{"compound": "Th₄Si₃S", "space_group": "I4/mmm", "method": "r2SCAN+rVV10", "modulus of rigidity [GPa]": 53, "Young modulus [GPa]": 135}
{"compound": "ordered CdTe₀.₈Se₀.₂", "space_group": "I4̄", "method": "r2SCAN+rVV10", "modulus of rigidity [GPa]": 14, "Young modulus [GPa]": 37}
{"compound": "Cu₆TaNbSe₈", "space_group": "F4̄3m", "method": "r2SCAN", "modulus of rigidity [GPa]": 25, "Young modulus [GPa]": 61}
{"compound": "BaPd₂P₄", "space_group": "I4/mmm", "method": "r2SCAN", "modulus of rigidity [GPa]": 36, "Young modulus [GPa]": 97}
{"compound": "ScCrC2", "space_group": "Pnma", "method": "PBEsol", "modulus of rigidity [GPa]": 116, "Young modulus [GPa]": 299}
{"compound": "Hf3As4", "space_group": "I-43d", "method": "r2SCAN+rVV10", "modulus of rigidity [GPa]": 71, "Young modulus [GPa]": 179}
{"compound": "UMn4Al8", "space_group": "I4/mmm", "method": "r2SCAN", "modulus of rigidity [GPa]": 81, "Young modulus [GPa]": 192}
{"compound": "HfZrN", "space_group": "P3m1", "method": "r2SCAN", "modulus of rigidity [GPa]": 83, "Young modulus [GPa]": 213}
{"compound": "Ba₂Ag₅Al₅", "space_group": "Amm2", "method": "r2SCAN", "modulus of rigidity [GPa]": 34, "Young modulus [GPa]": 87}
{"compound": "Hf₂FeGe₂", "space_group": "C2/m", "method": "r2SCAN", "modulus of rigidity [GPa]": 80, "Young modulus [GPa]": 203}
{"compound": "Y2MnCo2", "space_group": "Immm", "method": "r2SCAN", "modulus of rigidity [GPa]": 33, "Young modulus [GPa]": 87}
{"compound": "CsRh2P2", "space_group": "I4/mmm", "method": "r2SCAN", "modulus of rigidity [GPa]": 41, "Young modulus [GPa]": 100}
{"compound": "ordered Mg₀.₈Cd₀.₂Te", "space_group": "P3m1", "method": "r2SCAN", "modulus of rigidity [GPa]": 13, "Young modulus [GPa]": 36}
{"compound": "CsSn2Br5", "space_group": "I4/mcm", "method": "r2SCAN+rVV10", "modulus of rigidity [GPa]": 9, "Young modulus [GPa]": 23}
{"compound": "Ni₂SnTe₂", "space_group": "P6₃/mmc", "method": "r2SCAN+rVV10", "modulus of rigidity [GPa]": 27, "Young modulus [GPa]": 69}
{"compound": "Sc₃AlC₄", "space_group": "Immm", "method": "PBEsol", "modulus of rigidity [GPa]": 134, "Young modulus [GPa]": 320}
{"compound": "Y5TiN4", "space_group": "C2/m", "method": "r2SCAN", "modulus of rigidity [GPa]": 73, "Young modulus [GPa]": 179}
{"compound": "Mn₃Fe₃Si₂", "space_group": "R3m", "method": "r2SCAN", "modulus of rigidity [GPa]": 44, "Young modulus [GPa]": 120}
{"compound": "Pd₄In₃", "space_group": "R3̄", "method": "r2SCAN", "modulus of rigidity [GPa]": 20, "Young modulus [GPa]": 58}
{"compound": "Co8RhGe8Te7", "space_group": "P1", "method": "r2SCAN", "modulus of rigidity [GPa]": 68, "Young modulus [GPa]": 169}
{"compound": "SrYNi", "space_group": "Cmcm", "method": "r2SCAN", "modulus of rigidity [GPa]": 12, "Young modulus [GPa]": 32}
{"compound": "C4P2F12", "space_group": "P21/c", "method": "r2SCAN+rVV10", "modulus of rigidity [GPa]": 6, "Young modulus [GPa]": 15}
{"compound": "ZrOTe", "space_group": "P4/nmm", "method": "r2SCAN+rVV10", "modulus of rigidity [GPa]": 38, "Young modulus [GPa]": 92}
{"compound": "Ca₂Rh₃Si", "space_group": "R3̄m", "method": "r2SCAN", "modulus of rigidity [GPa]": 56, "Young modulus [GPa]": 147}
{"compound": "Hf₇TaO₁₆", "space_group": "P1", "method": "r2SCAN", "modulus of rigidity [GPa]": 116, "Young modulus [GPa]": 297}
{"compound": "Co₃SnB", "space_group": "Pm3̄m", "method": "r2SCAN", "modulus of rigidity [GPa]": 97, "Young modulus [GPa]": 248}
{"compound": "BaW₃₁", "space_group": "Fm3̄m", "method": "r2SCAN", "modulus of rigidity [GPa]": 147, "Young modulus [GPa]": 378}
{"compound": "Th6Mn23-type Zr₆Fe₂₃", "method": "r2SCAN", "modulus of rigidity [GPa]": 65, "Young modulus [GPa]": 170}
{"compound": "AgZnGaSe₃", "space_group": "Cm", "method": "r2SCAN", "modulus of rigidity [GPa]": 22, "Young modulus [GPa]": 58}
{"compound": "AuBe₄Cd₃Sn₈P₁₆", "space_group": "I4̄", "method": "r2SCAN", "modulus of rigidity [GPa]": 35, "Young modulus [GPa]": 91}
{"compound": "Ti2ZnIn", "space_group": "P4/mmm", "method": "r2SCAN", "modulus of rigidity [GPa]": 66, "Young modulus [GPa]": 163}
{"compound": "ZrCoZn", "space_group": "Imma", "method": "r2SCAN", "modulus of rigidity [GPa]": 66, "Young modulus [GPa]": 167}